{"formula": "hexagonal Nb1 S4 Se4 W3", "sg": "P-6m2", "xc": "MACE-MPA-0 (machine-learned potential)", "remark": "doubtful: it includes the strain energy of another functional's geometry", "heat of formation [eV per atom]": -0.70}
{"formula": "monoclinic titanium platinum silicide (TiPtSi2)", "sg": "Pm", "case": "+3% uniaxial strain along [100]", "xc": "PBEsol", "calculated band gap [eV]": 0.00}
{"formula": "Sc4InN5", "sg": "R-3m", "case": "-0.5% uniaxial strain along [11-20]", "xc": "PET-OMAD-S (machine-learned potential)", "mean atomic volume [Å^3/atom]": 11.4}
{"formula": "Na2TlIn", "sg": "F-43m", "xc": "PBE", "remark": "without LO-TO splitting", "ω_max(Γ) [cm⁻¹]": 149}